Calculated properties

Q: What does r2SCAN give for YMoN3 in Ama2, No. 40?
A: The longest distance from N to its first shell of neighbours is 2.142 Å.

Task: estimate the r2SCAN result for Ta2Nb2AsN3 in Pmm2, No. 25 (+0.8% biaxial strain parallel to (001)).
Answer: longest distance from N to its first shell of neighbours 2.316 Å and strain normal to the (001) plane -0.512 %

Q: What does r2SCAN give for GaAl3N3As in Pm, No. 6 (+1.6% uniaxial deformation along [100])?
A: The longest distance from N to its first shell of neighbours is 2.140 Å and the mean transverse strain is -0.344 %.